Computed values

Within PBEsol (partly with r²SCAN force constants) + T-matrix and Boltzmann transport, Al on C's site in 3C-SiC in F-43m (charge +3, 2 unpaired electrons, Al relaxed off the site, like an interstitial beside a vacancy, no free-carrier scattering, 1e20 defects/cm³, 300 K, relaxation-time approximation) (remark: the same calculation in r2SCAN missed its lab check on dopants that give free carriers; the defect's scattering is probably a little low; leaves out scattering by the defect's spin or reorientation; may not be converged in the phonon mesh; from a small supercell, whose images affect the defect strongly) is found to have a phonon frequency f_50 at 50% of the accumulated κph of 1.8 THz and a MFP below which phonons contribute 50% of the lattice thermal conductivity of 2300 nm. Within r²SCAN + T-matrix and Boltzmann transport, P_{i} in cubic BN in F-43m, No. 216 (+1 charge state, 1 × 10²⁰ defects per cm³, at 300 K within the relaxation time approximation, excluding scattering by free carriers) (remark: this method missed its lab check on dopants that give free carriers; the defect's scattering is probably a little low) is found to have a phonon frequency f_50 at 50% of the accumulated κph of 8.2 THz and a MFP below which phonons contribute 50% of the lattice thermal conductivity of 110 nm. S on N's site in wurtzite AlN in P63mc (charge +1, no free-carrier scattering, 1e20 defects/cm³, 300 K, relaxation-time approximation) was studied in PBEsol (partly with r²SCAN force constants) + T-matrix and Boltzmann transport (remark: the same calculation in r2SCAN missed its lab check on dopants that give free carriers; the defect's scattering is probably a little low), where its phonon frequency f_50 at 50% of the accumulated κph equals 3.4 THz and its MFP below which phonons contribute 50% of the lattice thermal conductivity equals 520 nm. Er on In's site in zinc-blende InP in F-43m (neutral, 1e20 defects/cm³, 300 K, relaxation-time approximation) was studied in HSE06 (partly with r²SCAN force constants) + T-matrix and Boltzmann transport (remark: the same calculation in r2SCAN missed its lab check), where its phonon frequency f_50 at 50% of the accumulated κph equals 1.3 THz and its MFP below which phonons contribute 50% of the lattice thermal conductivity equals 250 nm. P_{O} in wurtzite OZn (-1 charge state, 1 × 10²⁰ defects per cm³, at 300 K within the relaxation time approximation, excluding scattering by free carriers) was studied in HSE06 (partly with r²SCAN force constants) + T-matrix and Boltzmann transport (remark: the same calculation in r2SCAN missed its lab check on dopants that give free carriers; the defect's scattering is probably a little low; the change in the bonds probably reaches beyond the atoms calculated), where its phonon frequency f_50 at 50% of the accumulated κph equals 1.7 THz and its MFP below which phonons contribute 50% of the lattice thermal conductivity equals 160 nm. F_{O} in rutile GeO2 in P42/mnm, No. 136 (+1 charge state, 1 × 10²⁰ defects per cm³, at 300 K within the relaxation time approximation, excluding scattering by free carriers) was studied in PBEsol (partly with r²SCAN force constants) + T-matrix and Boltzmann transport (remark: the same calculation in r2SCAN missed its lab check on dopants that give free carriers; the defect's scattering is probably a little low), where its phonon frequency f_50 at 50% of the accumulated κph equals 3.8 THz and its MFP below which phonons contribute 50% of the lattice thermal conductivity equals 60 nm. Within HSE06 (partly with r²SCAN force constants) + T-matrix and Boltzmann transport, Se on Si's site in diamond cubic Si in Fd-3m (charge +1, 1 unpaired electron, no free-carrier scattering, 1e20 defects/cm³, 300 K, relaxation-time approximation) (remark: the same calculation in r2SCAN missed its lab check on dopants that give free carriers; leaves out scattering by the defect's spin or reorientation; from a small supercell, whose images affect the defect strongly) is found to have a phonon frequency f_50 at 50% of the accumulated κph of 1.4 THz and a MFP below which phonons contribute 50% of the lattice thermal conductivity of 2000 nm. Within HSE06 (partly with r²SCAN force constants) + Boltzmann transport (3- and 4-phonon and isotope scattering), zinc-blende CdTe (at 300 K within the relaxation time approximation) is found to have a phonon frequency f_10 at 10% of the accumulated κph of 0.28 THz, a phonon frequency f_50 at 50% of the accumulated κph of 0.76 THz and a phonon frequency f_90 at 90% of the accumulated κph of 1.8 THz.